Computed values

crystal  space group  case  functional  remark  result
Mn3Si  Fm-3m  -1.2% uniaxial strain along [001]  HSE06  -  net magnetization 0.75 Bohr magnetons per atom
BaNiLiGa  R3m  -  PBEsol  without LO-TO splitting  maximum zone-center phonon frequency (no LO-TO splitting) 401 cm-1